At the r2SCAN+rVV10 level, a supported Sn_6 cluster on hydroxylated α-Al₂O₃(0001) at a bridging-OH density of 15.3 nm⁻² (without surface reaction) (remark: this method missed its lab check; the flat form isn't level) shows an energy of the heaped or upright form less the flat-lying form of -0.96 eV.
At the RPBE level, Mo(110)-supported Sn4 cluster (without surface reaction) (remark: the same calculation in r2SCAN+rVV10 missed its lab check) shows an energy of the heaped or upright form less the flat-lying form of 1.25 eV.
According to HSE06+D3(BJ)//r2SCAN+rVV10, a 4-atom Cu cluster on Si(100)-(2×1), with one NH2 and one H on each dimer, and every NH2 on the same side of the row (unreacted with the surface) (remark: the same calculation in r2SCAN+rVV10 missed its lab check; may include a change of the surface itself; an atom lies within the surface; rests on an intact structure that is metastable against reacting with the surface) has an energy of the heaped or upright form less the flat-lying form of -0.01 eV.
According to r2SCAN+rVV10, 6-atom Ag cluster on the TiN(111) surface terminated with a monolayer of NH substituting for the next N layer (without surface reaction) (remark: this method missed its lab check; a larger cell may hold a lower, longer shape; an idealized termination) has an energy of the heaped or upright form less the flat-lying form of -0.04 eV.
At the rev-vdW-DF2 level, a 4-atom nickel nucleus on the surface of monolayer WSe₂ (without surface reaction) (remark: the same calculation in r2SCAN+rVV10 missed its lab check; rests on an intact structure that is metastable against reacting with the surface; the flat form isn't level) shows an energy of the heaped or upright form less the flat-lying form of -0.79 eV.
At the RPBE level, a 5-atom Ag cluster on Ta(110) (unreacted with the surface) (remark: the same calculation in r2SCAN+rVV10 missed its lab check) shows an energy of the heaped or upright form less the flat-lying form of 1.12 eV.
At the r2SCAN+rVV10 level, Co(0001)-supported Ag4 cluster (without surface reaction) (remark: this method missed its lab check) shows an energy of the heaped or upright form less the flat-lying form of 0.79 eV.
At the r2SCAN+rVV10 level, Cu(100)-supported W3 cluster (without surface reaction) (remark: this method missed its lab check) shows an energy of the heaped or upright form less the flat-lying form of 1.77 eV.
At the PBEsol level, a 4-atom Ag cluster on bare TaC(100) (unreacted with the surface) (remark: the same calculation in r2SCAN+rVV10 missed its lab check) shows an energy of the heaped or upright form less the flat-lying form of 0.42 eV.
According to PBEsol, graphene-supported Ta_5 cluster (without surface reaction) (remark: the same calculation in r2SCAN+rVV10 missed its lab check) has an energy of the heaped or upright form less the flat-lying form of -2.21 eV.
At the PBEsol level, a 5-atom rhodium nucleus on the surface of monolayer MoS₂ (without surface reaction) (remark: the same calculation in r2SCAN+rVV10 missed its lab check) shows an energy of the heaped or upright form less the flat-lying form of 0.08 eV.
At the r2SCAN+rVV10 level, a 4-atom tungsten nucleus on the surface of monolayer WS₂ (without surface reaction) (remark: this method missed its lab check; rests on an intact structure that is metastable against reacting with the surface) shows an energy of the heaped or upright form less the flat-lying form of -1.13 eV.
According to PBEsol, Ni_3 on clean MgO(100) (without surface reaction) (remark: the same calculation in r2SCAN+rVV10 missed its lab check) has an energy of the heaped or upright form less the flat-lying form of -0.77 eV.
At the rev-vdW-DF2 level, an Sn_4 cluster adsorbed on the α-cristobalite SiO₂(101) surface at a coverage of 4.9 single silanols/nm² (without surface reaction) (remark: the same calculation in r2SCAN+rVV10 missed its lab check) shows an energy of the heaped or upright form less the flat-lying form of 0.03 eV.
At the r2SCAN+rVV10 level, a 4-atom iron nucleus on the clean monoclinic HfO₂(1̄11) surface (without surface reaction) (remark: this method missed its lab check) shows an energy of the heaped or upright form less the flat-lying form of 0.01 eV.
According to HSE06+D3(BJ)//r2SCAN+rVV10, Al_4 on bare Ge(100)-p(2×2) featuring buckled surface dimers, no passivation (without surface reaction) (remark: the same calculation in r2SCAN+rVV10 missed its lab check; an atom lies within the surface) has an energy of the heaped or upright form less the flat-lying form of 0.79 eV.
At the RPBE level, Ag(111)-supported W5 cluster (without surface reaction) (remark: the same calculation in r2SCAN+rVV10 missed its lab check; rests on an intact structure that is metastable against reacting with the surface) shows an energy of the heaped or upright form less the flat-lying form of -1.72 eV.
According to PBEsol, Co_3 on clean RuO₂(110) (without surface reaction) (remark: the same calculation in r2SCAN+rVV10 missed its lab check; rests on an intact structure that is metastable against reacting with the surface; the slab's magnetism may be an artefact) has an energy of the heaped or upright form less the flat-lying form of 1.00 eV.
At the r2SCAN+rVV10 level, a 5-atom Au cluster on bare cubic TaN(100), distorted (unreacted with the surface) (remark: this method missed its lab check; the thin slab's layers came apart, and that gain counts as binding; a larger cell may hold a lower, longer shape; the slab's magnetism may be an artefact; a soft, vacancy-free slab, unlike the real crystal) shows an energy of the heaped or upright form less the flat-lying form of 0.46 eV.
According to PBEsol, a 6-atom Mo cluster on Rh(111) (unreacted with the surface) (remark: the same calculation in r2SCAN+rVV10 missed its lab check) has an energy of the heaped or upright form less the flat-lying form of 0.81 eV.
According to RPBE, Ru(0001)-supported Ni4 cluster (without surface reaction) (remark: the same calculation in r2SCAN+rVV10 missed its lab check) has an energy of the heaped or upright form less the flat-lying form of 1.05 eV.
At the RPBE level, 5-atom Rh nanocluster on adsorbate-free beta-Mo₂N(001) (without surface reaction) (remark: the same calculation in r2SCAN+rVV10 missed its lab check) shows an energy of the heaped or upright form less the flat-lying form of 0.83 eV.
At the rev-vdW-DF2 level, a 3-atom Ag cluster on monolayer 1T-HfS2 (unreacted with the surface) (remark: the same calculation in r2SCAN+rVV10 missed its lab check) shows an energy of the heaped or upright form less the flat-lying form of -0.32 eV.
According to rev-vdW-DF2, a 4-atom Cu cluster on bare bixbyite In2O3(111) (unreacted with the surface) (remark: the same calculation in r2SCAN+rVV10 missed its lab check) has an energy of the heaped or upright form less the flat-lying form of -0.33 eV.